r2SCAN meta-GGA run on an O vacancy near the interface of amorphous La2O3 on amorphous SiO2, 6.0 Å into the amorphous SiO2 from interface 1, at a site bonded to 2 Si (remark: one site in one model; shallow levels aren't counted) finished: charge state stable throughout the band gap of amorphous La2O3 = 0.00 e